DFT results

r2SCAN meta-GGA predicts that WInO4 (P21/c) (-3.6% uniaxial strain along [100]) (remark: without LO-TO splitting) has a highest Γ-point phonon frequency of 753 cm⁻¹.
GW (G0W0 from HSE06) predicts that RbSc2Cl7 (Cmmm) (+3% biaxial strain in the (001) plane) has a calculated direct gap E_g,dir of 5.502 eV.
PET-OMat-S (machine-learned potential) predicts that V2CoSi2 (Immm) has an atomic volume of 13 Å³/atom.
TASK gives Ba2Pb3SnS6 (C2) (remark: doubtful) a hole eff. mass (directional harmonic avg.) of 0.510 mₑ.
evGW@r²SCAN gives Zn3Be3Se5Te (P3m1) a calculated band gap of 3.5 eV.
HISS predicts that HfSnS2 (R-3m) has an atomic volume of 24 Å³/atom.
HSE06 hybrid DFT predicts that NiAlH6 (R-3) has a lowest optical phonon frequency at Γ (imaginary shown as negative) of 192.7 cm⁻¹.
GW (G0W0 from r²SCAN) predicts that HfIrBi (F-43m) (on the lattice of HfCoBi) has a calculated direct gap E_g,dir of 1.042 eV.